- hexagonal LaAu5 (P6/mmm, #191): DFT-r2SCAN E_form -0.49 eV per atom
- CaNi2Si (Pmmn): DFT-r2SCAN mean atoms-in-molecules (AIM) basin volume for Ca 14.4 Å^3, mean atoms-in-molecules (AIM) basin volume for Ni 17.2 Å^3, mean atoms-in-molecules (AIM) basin volume for Si 18.4 Å^3
- monoclinic HfZr2NiPd3As4 (Pm, #6): DFT-r2SCAN average volume per atom 17.6 Å^3/atom
- orthorhombic C7H5Br2NO (P2_12_12_1, #19): r2SCAN+rVV10 energy separation ΔE to the next valence band 0.00 eV
- orthorhombic CsCrO3Cl (cesium chlorochromate) (Pnma, #62): DFT-r2SCAN E_form -1.91 eV per atom
- orthorhombic Na3AuGe4 (Pmmn, #59): DFT-r2SCAN shortest Ge–Ge bond length 2.58 Å, NN Au–Ge separation 2.61 Å, NN Na–Au separation 2.89 Å
- SrCr(PO4)2 (P-1): DFT-HSE06 calculated E_gap 1.78 eV
- ZrPd2Cu (Pmmn): DFT-r2SCAN interband contribution to ε2 at 3 eV 18, interband contribution to ε2 at 5 eV 10
- monoclinic ordered Y3CTe1.5S0.5 (C2/m, #12): DFT-r2SCAN real part of the dielectric function at 633 nm 13, imaginary permittivity ε″ at 633 nm 6.1
- orthorhombic C8H13NO5S (Cmc2_1, #36): r2SCAN+rVV10 shifted to the HSE06 gap refractive index na at 589 nm 1.67, index of refraction for b-polarized light (589 nm) 1.60, nc(589 nm) 1.70
- orthorhombic ordered RbAgSe0.5S0.5 (Amm2, #38): r2SCAN+SOC spin splitting ΔEVB 0.00 meV, conduction-band spin splitting 0.00 meV, SOC-induced spin-splitting parameter α (conduction band) 0.11 eV Å
- monoclinic CdGa2Br2Cl2 (C2/m, #12): r2SCAN+SOC spin splitting ΔEVB 0.00 meV, coefficient α of the SOC-induced valence-band spin splitting 0.00 eV Å, conduction-band spin splitting 0.00 meV, SOC-induced spin-splitting parameter α (conduction band) 0.00 eV Å